First-principles data

[r²SCAN+rVV10] one K atom on free-standing monolayer 1H-WS2 with O in place of one S of the upper face, where it lands from above, in a periodic sheet of 81 atoms (remark: the spin state depends on the k-mesh): highest filled level relative to the vacuum (on the atom's side) = -3.27 eV, lowest empty level relative to the vacuum (on the atom's side) = -3.21 eV
[r²SCAN on r²SCAN+rVV10 geometries] OH-terminated amorphous InGaZnO4 (6.9 OH nm⁻²), surface O atom (bonded to H and Ga, and to Hf of the adsorbate; 0.8 Å above the adsorbate-free surface's top heavy atom) beside the adsorbed product of the step O-H* + HfCl4 → O-HfCl3* + HCl, coverage 0.86 × 10¹⁴ cm⁻² (remark: one small patch, and a learned potential made the glass; the surface is metastable, as it has a lower form; the product may have lower forms): Bader charge of O (ground state) = -1.29 e, Bader charge of O (with the core hole, counting its charge) = -0.79 e
[scalar-relativistic PBE0] neutral B atom interacting with a neutral Ar atom in vacuum, energies in the center-of-mass system, collision at zero impact parameter, lowest state found (remark: not checked against measurements): distance of closest approach (at 1000 eV) = 0.2952 Å, distance of closest approach (at 3000 eV) = 0.167 Å
[rev-vdW-DF2] H/Si(100)-(2×1) at 1 ML coverage (one H on each dimerized Si), band of the umbrella of CH3 bonded to C (one mode per cell) at the reacting site after the step Si-H* + Si(nPr)Cl3 → Si-Si(nPr)Cl2* + HCl, supercell cross-section 1.2 nm² (remark: not checked against measurements; the product may have lower forms): infrared intensity (per cell, field normal to the surface) = 2.3 km/mol
[ωB97M-V//ωB97X-D3(BJ)] the gas-phase dissociation SnH3I⁻ → SnH2I + H⁻ (remark: not checked against measurements): dissociation energy at 0 K = 3.24 eV
[scalar-relativistic PBE0] neutral Tc atom interacting with a neutral W atom in vacuum, lowest electronic state found, relative to the separated-atom limit (remark: not checked against measurements): interaction energy (0.35 Å apart) = 10599.3 eV, interaction energy (0.4 Å apart) = 7254.1 eV, interaction energy (0.45 Å apart) = 5058.5 eV, interaction energy (0.5 Å apart) = 3555.7 eV, interaction energy (0.6 Å apart) = 1885.4 eV, interaction energy (0.7 Å apart) = 1073.3 eV
[ωB97M-V//ωB97X-D3(BJ)] the gas-phase dissociation Zr(SiMe3)Cl3⁺ → Zr(SiMe3)Cl2 + Cl⁺ (remark: not checked against measurements): dissociation energy at 0 K = 10.34 eV
[rev-vdW-DF2//r²SCAN+rVV10] Si(001)-(2×1)-H surface, reaction H* + H* → H2(g) (recombinative desorption) at the two atoms of one dimer (Si-H and Ge-H), periodic surface cell, 2.36 nm² (remark: r2SCAN+rVV10 missed its lab check on barriers; a higher saddle may lie on the way; other bonds change too; the surface rearranged as it relaxed): activation barrier = 2.07 eV, reverse barrier (from the adsorbed products) = 0.61 eV